Calculated properties

Calculations on Li3Pb2Lu3Te8 in R-3m with r2SCAN+rVV10 yield a shear modulus of 24 GPa and a Young's modulus of 59 GPa.
Calculations on IrV(BO3)2 in R-3 with r2SCAN+U yield a shear modulus of 101 GPa and a Young's modulus of 263 GPa.